First-principles data

Q: What does transition-state theory on r2SCAN+rVV10 give for the reaction [C4H9S]* + GaMe3 → Me* + [C4H9S]GaMe2 (GaMe3 = trimethylgallium) at a full inhibitor layer of butanethiol (bound by BuSH → C4H9S* + ½ H2; 5.6 per nm²), less one molecule per cell, on bare TiN(100) (1.78 nm² cell, gas at 10 Pa) (remark: not checked against measurements; from a constrained structure, not a true saddle; in the adsorbed product the ligand only bridges to the surface; the products lie above the transition state; the reference layer relaxed to a lower form; the separated products may be too high; the top may be a constrained point on the way into the layer; with estimated vibrations)?
A: The common logarithm of the net per-site reaction rate in s⁻¹ at 150 °C, competition from other reactions ignored is -13.5, the common logarithm of the net per-site reaction rate in s⁻¹ at 250 °C, competition from other reactions ignored is -9.8 and the common logarithm of the net per-site reaction rate in s⁻¹ at 350 °C, competition from other reactions ignored is -7.3.

Task: estimate the r2SCAN+rVV10 result for the reaction O-H* + Hf(OiPr)4 → O-Hf(OiPr)3* + iPrOH (Hf(OiPr)4 = tetraisopropoxohafnium) at a full inhibitor layer of bis(dimethylamino)dimethylsilane (bound by SiMe2(NMe2)2 + H* → SiC4H12N* + C2H7N; 1.7 per nm²), less one molecule per cell, on non-crystalline HfO2 with 6.7 surface OH groups per square nanometer (1.19 nm² surface unit cell) (remark: one patch of a glass that a learned potential made).
Answer: shorter forming-or-breaking H-O distance at the TS 1.18 Å, max of the two reacting H-O distances at the TS 1.25 Å, shorter forming-or-breaking Hf-O distance at the TS 2.18 Å and max of the two reacting Hf-O distances at the TS 2.23 Å

Task: estimate the r2SCAN+rVV10 result for the reaction C8H20NSi* → CH2* + C7H18NSi* at a full inhibitor layer of (tert-butyl)(dimethylamino)dimethylsilane (bound by SiMe2(tBu)(NMe2) → SiC8H20N* + ½ H2; 2.0 per nm²) on clean W(110) surface (1.48 nm² surface unit cell).
Answer: Si–C separation at the saddle point for the bond that breaks 2.17 Å, minimum possible magnitude of the transition state's imaginary frequency 139 cm⁻¹ and zero-point correction to the energy barrier (ΔZPE‡) -0.07 eV

Q: What does r2SCAN+rVV10 give for TiBr4 adsorbed on a full inhibitor layer of aniline (bound by aniline → C6H6N* + ½ H2; 1.9 per nm²), less one molecule per cell, on clean Ru(0001) surface (1.57 nm² surface unit cell) (remark: a better pose may have been missed)?
A: The minimum interatomic distance between Br of the adsorbed molecule and Ru of the substrate surface is 2.57 Å, the closest approach of the molecule's Ti to any inhibitor N atom is 2.17 Å, the Ti height of the precursor above the pristine layer's top heavy atom is 1.9 Å and the net Bader charge of the adsorbed molecule is -0.14 e.